Compound & Case & Functional & Remark & Result \\
\hline
Mg-doped tetragonal (P42/nmc) HfO$_{2}$ with Mg on 3.12% of cation sites and compensating vacancies on 1.56% of O sites & in-plane cell vectors of the polar phase's (111) plane scaled by -3% biaxial strain, own orientation of lowest energy, one special quasi-random Hf$_{31}$MgO$_{63}$ cell & DFT-LDA & the same calculation in r2SCAN+rVV10 missed its lab check; the tetragonal cell is distorted, and is tetragonal only on average & average low-frequency dielectric constant at constant strain 18.6; static ε^S$_{33}$ in the film frame, fourfold axis at ~55° to the film normal 15.5; lowest eigenvalue of the clamped static dielectric tensor 15.2; intermediate principal static dielectric constant (strain-clamped) 18.0; maximum principal value of the clamped static dielectric tensor (constant strain) 22.7 \\
polar orthorhombic (Pca21) ZrO2 with Ti on 6.25% of the cation sites & (001) film at +1% biaxial strain, one quasi-random Zr30Ti2O64 cell & r2SCAN meta-GGA & not checked against measurements & average low-frequency dielectric constant at constant strain 29.3; static dielectric constant normal to the film at fixed strain 32.1; ε$_{∞}$ (mean) 5.11; κ along the long axis a (static, fixed strain) 23.0; ε$_{b}$ at fixed strain (static) 32.8; polar-axis (c) static dielectric constant, strain-clamped 32.1 \\
Pca2_1 Hf$_{0.5}$Zr$_{0.5}$O$_{2}$:(La,Al) with 6.25% La and 6.25% Al on the cation sublattice and 3.12% charge-compensating V_O on the O sublattice & zero pressure, one Hf$_{14}$Zr$_{14}$La$_{2}$Al$_{2}$O$_{62}$ SQS & DFT-LDA & the polar phase is strongly distorted & average low-frequency dielectric constant at constant strain 36.5; κ along the long axis a (static, fixed strain) 21.0; ε$_{b}$ at fixed strain (static) 28.0; polar-axis (c) static dielectric constant, strain-clamped 60.7 \\
Si-doped m-HfO$_{2}$ (space group P21/c), 6.25 cat.% Si, with uncompensated O vacancies at 3.12% of O sites & zero pressure, one Hf$_{30}$Si$_{2}$O$_{62}$ SQS & r2SCAN+rVV10 & not checked against measurements & average low-frequency dielectric constant at constant strain 17.3; ε$_{∞}$ (mean) 4.67; lowest eigenvalue of the clamped static dielectric tensor 15.1; intermediate principal static dielectric constant (strain-clamped) 17.3; maximum principal value of the clamped static dielectric tensor (constant strain) 19.4 \\
In-doped rutile TiO$_{2}$ with 1 In replacing Ti and 1 interstitial H per 8 formula units & most stable configuration found, fully relaxed cell, P1 symmetry, parent rutile axes a ≤ b, monodomain response at 0 K and fixed strain & GGA-PBEsol & the same calculation in r2SCAN+rVV10 missed its lab check; undoped rutile TiO2 comes out much too soft & orientationally averaged static dielectric constant 90.3; static ε$_{r}$ (E ∥ a) 95.3; total (electronic + ionic) dielectric constant along b 91.5; c-axis static κ 84.1 \\
monoclinic (P21/c) HfO2 with Er on 6.25% of the cation sites and compensating vacancies on 1.56% of the O sites & clamped to the polar phase's (111) plane at -2% biaxial strain, in its own lowest orientation, one quasi-random Hf30Er2O63 cell & GGA-PBEsol & not checked against measurements; the monoclinic phase is strongly distorted & average low-frequency dielectric constant at constant strain 21.6; ε$_{zz}$(0) at fixed strain, z along the film normal, long axis ≈55° and twofold axis ≈55° from z, z within its acute angle 21.9; ε$_{∞}$ (mean) 4.90; lowest eigenvalue of the clamped static dielectric tensor 17.0; intermediate principal static dielectric constant (strain-clamped) 21.0; maximum principal value of the clamped static dielectric tensor (constant strain) 26.8 \\
polar Pca2₁ phase of HfO$_{2}$ with 3.12 cat.% Co and compensating vacancies on 1.56% of O sites & zero pressure, one Hf$_{31}$CoO$_{63}$ SQS & GGA-PBEsol & - & average low-frequency dielectric constant at constant strain 22.2; κ along the long axis a (static, fixed strain) 19.9; ε$_{b}$ at fixed strain (static) 24.0; polar-axis (c) static dielectric constant, strain-clamped 22.7 \\
polar orthorhombic (Pca21) HfO2 with Sc on 6.25% of the cation sites, compensating vacancies on 1.56% of the O sites and uncompensated vacancies on 1.56% of the O sites & stress-free, one quasi-random Hf30Sc2O62 cell & DFT-LDA & not checked against measurements & average low-frequency dielectric constant at constant strain 21.2; ε$_{∞}$ (mean) 5.35; κ along the long axis a (static, fixed strain) 18.9; ε$_{b}$ at fixed strain (static) 23.0; polar-axis (c) static dielectric constant, strain-clamped 21.7 \\
rutile TiO$_{2}$ with 1 Ti replaced by Sn in a supercell of 8 formula units & (101)-oriented film fully strained on RuO$_{2}$, P$\bar{1}$ symmetry, axes of the ideal rutile cell, monodomain at 0 K and fixed strain & r2SCAN+rVV10 with PBEsol's Born charges and ε∞ & this method missed its lab check; a very soft mode makes the permittivity uncertain normal to the film; functionals disagree on whether it's polar; for one orientation of the dopants; undoped rutile TiO2 comes out much too soft & orientationally averaged static dielectric constant 416; out-of-plane static dielectric constant 550; static ε$_{r}$ (E ∥ a) 640; total (electronic + ionic) dielectric constant along b 363; c-axis static κ 245 \\
m-phase ZrO$_{2}$ (P21/c) with a carbon content of 6.25% of all cations & zero pressure, one Zr$_{30}$C$_{2}$O$_{64}$ SQS & r2SCAN+rVV10 & - & average low-frequency dielectric constant at constant strain 18.4; lowest eigenvalue of the clamped static dielectric tensor 16.1; intermediate principal static dielectric constant (strain-clamped) 19.2; maximum principal value of the clamped static dielectric tensor (constant strain) 19.9 \\
perovskite BaTiO3 with 7 Zr for Ti in 8 formula units & one quasi-random cell, stress-free, space group P1, pseudocubic axes a ≤ b ≤ c, single domain at 0 K and fixed strain & GGA-PBEsol & the same calculation in r2SCAN+rVV10 missed its lab check; a very soft mode makes the permittivity uncertain along one axis; functionals disagree on whether it's polar; the cell is polar, so this may be a frozen ferroelectric's response & orientationally averaged static dielectric constant 148; static ε$_{r}$ (E ∥ a) 167; total (electronic + ionic) dielectric constant along b 136; c-axis static κ 140 \\
polar orthorhombic (Pca21) ZrO2 with Al on 18.8% of the cation sites and compensating vacancies on 4.69% of the O sites & stress-free, one quasi-random Zr26Al6O61 cell & r2SCAN meta-GGA & the polar phase is strongly distorted & average low-frequency dielectric constant at constant strain 26.4; κ along the long axis a (static, fixed strain) 20.0; ε$_{b}$ at fixed strain (static) 27.0; polar-axis (c) static dielectric constant, strain-clamped 32.3 \\
tetragonal (P42/nmc) HfO$_{2}$ with uncompensated O vacancies on 6.25% of the O sites & fully relaxed Hf$_{32}$O$_{60}$ supercell & r2SCAN meta-GGA & the same calculation in r2SCAN+rVV10 missed its lab check; the tetragonal cell is distorted, and is tetragonal only on average & average low-frequency dielectric constant at constant strain 39.7; lowest eigenvalue of the clamped static dielectric tensor 19.4; intermediate principal static dielectric constant (strain-clamped) 40.3; maximum principal value of the clamped static dielectric tensor (constant strain) 59.3 \\
anatase TiO$_{2}$:Ca (2 Ca replacing Ti, 2 O vacancies, 8-formula-unit cell) & energetically most favorable arrangement found, stress-free cell (P$\bar{1}$), referred to ideal anatase axes with a ≤ b, mechanically clamped single-domain response at 0 K & DFT-LDA & the same calculation in r2SCAN+rVV10 missed its lab check; the anatase cell is probably only metastable; the anatase cell is partly reconstructed & orientationally averaged static dielectric constant 13.1; static ε$_{r}$ (E ∥ a) 12.8; total (electronic + ionic) dielectric constant along b 11.1; c-axis static κ 15.4 \\
P42/nmc-phase ZrO$_{2}$ (tetragonal) & ε$_{xx}$ = ε$_{yy}$ = +2% referred to the polar phase's (011) plane, this phase's own lowest-energy orientation & DFT-LDA & the same calculation in r2SCAN+rVV10 missed its lab check; the tetragonal cell is distorted, and is tetragonal only on average; linear only in small fields; functionals disagree widely; the atoms moved further after the cell was relaxed, which leaves some stress & average low-frequency dielectric constant at constant strain 22.9; clamped out-of-plane static dielectric constant with the c axis lying in the film plane 34.0; lowest eigenvalue of the clamped static dielectric tensor 16.4; intermediate principal static dielectric constant (strain-clamped) 18.4; maximum principal value of the clamped static dielectric tensor (constant strain) 34.0 \\
P42/nmc-phase ZrO$_{2}$ with 6.25% Ge cation substitution and uncompensated vacancies on 3.12% of the O sites & zero pressure, one Zr$_{30}$Ge$_{2}$O$_{62}$ SQS & HSE06 hybrid DFT & the same calculation in r2SCAN+rVV10 missed its lab check; the tetragonal cell is distorted, and is tetragonal only on average & average low-frequency dielectric constant at constant strain 35.5; lowest eigenvalue of the clamped static dielectric tensor 19.4; intermediate principal static dielectric constant (strain-clamped) 39.9; maximum principal value of the clamped static dielectric tensor (constant strain) 47.3 \\